Simulation summary

According to RPBE//r2SCAN+rVV10, pristine bixbyite-type In<sub>2</sub>O<sub>3</sub>(111) after adsorption of 6.8 H/nm² (lateral cell area of 1.78 nm²) (remark: a rebuilt layer, which a real surface needn't reach; electrons probably enter the slab's conduction band, so it's sensitive to the cell and method) has a shift of the vacuum level from the unmodified surface (against the potential deep in the slab) of -0.88 eV. At the r2SCAN on HSE06 geometries level, the carbon-vacancy pair (C<sub>Si</sub>–V<sub>Si</sub>) in zinc blende Si<sub>0.5</sub>Ge<sub>0.5</sub> (an ordered alloy, charge -1, spin 1/2, about Cs symmetry, nucleus: Ge with 1 C at 2.09 Å and 2 Si at 2.50 to 2.51 Å, 3.53 Å from the atom with the most spin) (remark: the ground state is unsure; may be spin-contaminated) shows a net spin on the atom (in its Voronoi cell) of -0.160 electrons. At the r2SCAN level, a free-standing 0.45 nm thick (112) film of NbAs (I41md) (4 atomic layers, unlike faces with the top one Nb-terminated) (remark: not checked against measurements) shows an excess energy over the bulk crystal (0 K) of 0.709 eV/atom and an excess energy per nominal surface area (0 K) of 1.45 J/m². According to LAK on r2SCAN geometries, an O atom (neighbours Ga at 1.86 Å (which has 3 O), Ga at 1.90 Å (5 O), Ga at 1.90 Å (4 O); 2.12 Å from the defect) at an O vacancy (charge +1; the missing O was bonded to 3 Ga; nearest metals Ga at 1.6 Å, Ga at 1.8 Å, Ga at 2.4 Å, Ga at 3.6 Å and Ga at 3.7 Å) in a-InGaZnO (In:Ga:Zn = 1:4:1) (remark: a learned potential made the glass; this form is never the stable one in HSE06) has a net s spin on the atom (in its PAW sphere) of 0.008 electrons and a net p spin on the atom (in its PAW sphere) of 0.058 electrons. According to scalar-relativistic ωB97M-V, an isolated pair of neutral F and Ge atoms (lowest electronic state found, classical scattering by the repulsive part of the potential, by centre-of-mass energy) (remark: not checked against measurements) has a momentum-transfer cross section (at 100 eV) of 2.53 Å², a momentum-transfer cross section (at 300 eV) of 1.51 Å², a momentum-transfer cross section (at 1000 eV) of 0.711 Å² and a momentum-transfer cross section (at 3000 eV) of 0.322 Å². According to optB88-vdW//rev-vdW-DF2, the reaction Al(Me-amd)(CH3)2* → Al(CH3)2* + Me-amd* on Al-terminated θ-CuAl2(001) (Me-amd: N,N'-dimethylacetamidinate) (remark: this method puts whole depositions too far uphill) has a reaction energy (each species adsorbed separately) of 0.46 eV. At the r2SCAN+rVV10 level, La_W in free-standing monolayer 2H-WSe<sub>2</sub> (remark: such values missed their lab check) shows a transition level above valence band (+1/0) of -0.21 eV, a transition level below conduction band (+1/0) of 1.91 eV, a transition level relative to the vacuum level (+1/0) of -5.55 eV, a transition level above valence band (0/-1) of 0.81 eV, a transition level below conduction band (0/-1) of 0.90 eV and a transition level relative to the vacuum level (0/-1) of -4.54 eV. According to r2SCAN+rVV10, a free-standing (101) slab of polar orthorhombic (Pca21) ZrO<sub>2</sub> with 4 cation layers (P ∥ c, OH⁻(ads) on the P+ face and H⁺(ads) on the P− face, 1 of each per 37 Å² cell) (remark: not checked against measurements) has an effective coordination number in cation layer 1 (counted from the polarization's positive face) of 5.2, an effective coordination number in cation layer 2 (counted from the polarization's positive face) of 6.7, an effective coordination number in cation layer 3 (counted from the polarization's positive face) of 6.6 and an effective coordination number in cation layer 4 (counted from the polarization's positive face) of 5.0.